## quartz (silica) (space group P3₂21, trigonal)
r2SCAN results
energy relative to the C2221 phase: -8.61 meV per atom